{"formula": "α-cristobalite SiO2(101) with 4.9 single silanols per nm²", "case": "reaction O-Sn(iPr)(NMe2)2* + NH3 → O-Sn(iPr)(NH2)(NMe2)* + HNMe2 (co-reactant's ligand exchange; following O-H* + Sn(iPr)(NMe2)3 → O-Sn(iPr)(NMe2)2* + HNMe2; the grafted Sn is bonded to one O of the surface), 1.63 nm² cell", "xc": "HSE06-D3(BJ)//r²SCAN+rVV10", "remark": "the saddle covers only part of the step", "computed thin-slab band gap including surface states at the transition state [eV]": 3.83}